First-principles data

- OH-terminated α-cristobalite SiO₂(101) with 4.9 single Si-OH groups per nm², those unreacted O-H bonds that were held in place (4 per cell) around the step O-Hf(C5H5)2Cl* + H2O → O-Hf(C5H5)2(OH)* + HCl (earlier: HfCp2Cl2 binds at O-H and loses Cl as HCl), 1.6 nm² supercell: finite-field PBEsol (remark: not checked against measurements; another conformer than in r2SCAN+rVV10; the product may have lower forms; each bond is taken as a local mode) total infrared stretching intensity after the reaction step, polarised perpendicular to the surface 144 km/mol